HSE03 run on GaNbS₂Se₂ (Pm), 2D sheet, 2 layers thick finished: calculated E_g^dir = 0.198 eV
DFT (PBE) run on PtZn₂ (Fm3̄m), Cu_Pt, sublattice concentration 1/8 finished: DOS near E_F (about ±0.4 eV) = 0.328 states/eV per atom
r²SCAN+rVV10 run on Ca₂SbCl (112̄0) (P3m1), slab thickness = 11.4 Å finished: ionization energy = 4.13 eV
r2SCAN meta-GGA run on ThReB₄ (Cmmm), W_Re, sublattice concentration 1/4 finished: DOS near E_F (about ±0.4 eV) = 0.275 states/eV per atom
WC run on ordered GeSe₀.₅Te₀.₅ (010) (Cm), slab thickness = 8.1 Å finished: electron affinity χ = 4.06 eV
r2SCAN meta-GGA run on η-AuSn₄ (001) (Ccce), slab thickness = 12.9 Å finished: work function Φ = 4.29 eV
PET-OMAD-S (machine-learned potential) run on B19 TiPt (Pmma), neutral Pt-on-Ti antisite, 32-atom cell, Ti-rich finished: formation energy E_f = 2.24 eV
DFT (PBEsol) run on In₄P₂AsSb (P1), Te_Sb, sublattice concentration 1/4 finished: unit-cell parameter a = 4.330 Å, lattice constant b = 7.453 Å, c lattice constant = 7.478 Å, mean distance between the dopant and its 4 nearest neighbours = 2.879 Å, atomic volume change ΔΩ/Ω_0 = 0.907 %
rev-vdW-DF2 run on ordered GaSe₀.₅S₀.₅ (P6̄m2), Br_S, Br doping level: 25% finished: mean distance between the dopant and its 3 nearest neighbours = 2.766 Å, atomic volume change ΔΩ/Ω_0 = 1.748 %
r2SCAN meta-GGA run on Ba₂TiNbO₆ (P4/mmm), Va_Ba×, 30 atoms per supercell finished: average outward displacement of the defect's nearest neighbors = 0.051 Å, maximum change in position of a host atom = 0.171 Å
HSE06@PBE run on ordered Sn₀.₅Ge₀.₅O₂ (Cmmm) finished: calculated E_g^dir = 2.802 eV
HSE06 hybrid DFT run on ordered InP₀.₅As₀.₅ (112̄0) (R3m), slab thickness = 10.6 Å finished: calculated E_g^dir = 1.527 eV